Simulation summary

When MnP2S6 in C2/c is calculated with r²SCAN, the hole effective mass at 9° from the normal to the bc plane is 1.6 mₑ, the effective mass of holes in the b direction is 1.6 mₑ and the mh at 9° to [001] is 3.9 mₑ.